MgCu2-type Fe2Sc, transition: Curie by PBE linear response, Monte Carlo → Curie temperature from linear response 686 K [experiment: Fe2Sc (MgZn2 type, P63/mmc): Curie temperature = 542 K (homogenised and quenched, 33.3 at.% Sc)]